{"compound": "monoclinic ZnPbO2 (010)", "space_group": "P21/m", "system": "film thickness 12.9 Å", "method": "HSE06+D3(BJ)", "remark": "doubtful: the cells may differ in a second way, such as a distortion that only some of them made, so their differences needn't come from the stated change", "ionisation energy [eV]": 5.61}